Calculated properties

Within r²SCAN, an In dopant on a Zr site in polar orthorhombic zirconium dioxide (1 in every 8 substituted) is found to have a total magnetic moment per cell of 0.999 Bohr magnetons and a largest on-site spin moment of 0.164 Bohr magnetons. Within LDA, a (110)-oriented surface of NbRuNiAl [No. 216] (10.7-Å-thick slab) is found to have a calculated bandgap of 0.0 eV. Within MACE-MPA-0 (machine-learned potential), TaPd9In2 [No. 139] is found to have a bulk modulus K of 159 GPa. VNbO4 [No. 15] was studied in PBEsol+DMFT, where its calculated bandgap equals 1.6 eV. scandium oxyfluoride [No. 70] was studied in HSEsol, where its calculated largest gap near EF equals 6.609 eV and its calculated occupied-unoccupied gap equals 6.609 eV. Within HSEsol, the (10-10) surface of MgScAu2 [P63/mmc] (11.8 Å film) (remark: doubtful: it includes the strain energy of another functional's geometry) is found to have a surface energy per unit area of 1.7 J/m^2. A Cu dopant on a Pt site in Ta3Pt [No. 223] (1 in every 8 substituted) was studied in r2SCAN+SOC (remark: doubtful: it includes the strain energy of another functional's geometry), where its substitution energy equals 2.1 eV. Within r²SCAN, an In dopant on an Ir site in RuIrNi2Al4 [No. 166] (1 in every 4 substituted) is found to have an a-axis length of 4.179 Å, a cell length c of 20.56 Å, a mean dopant-site bond length (CN = 8) of 2.691 Å and a per-atom volume change ΔV/V0 of 2.528 %. Within r²SCAN, a (0001)-oriented slab of Ti3W4 (roughly 13 Å in thickness, a {111} face of the cubic parent, outermost tungsten substituted with rhenium) is found to have an electronic density of states near the Fermi level (within about 0.2 eV) of 1.040 states/eV per atom. A (110)-oriented surface of CrRh2Te4 [No. 12] (3.8-Å-thick slab) was studied in r²SCAN, where its total magnetic moment per atom equals 0.5 Bohr magnetons per atom. Within PBEsol, a (10-11)-oriented surface of MnNiSe3 [No. 148] (10.1-Å-thick slab) is found to have a surface energy per unit area of 0.7 J/m^2. Within HISS+SOC, a nanosheet of Ca2PbI6 [No. 162] (1-layer-thick film) is found to have a calculated bandgap of 3.7 eV.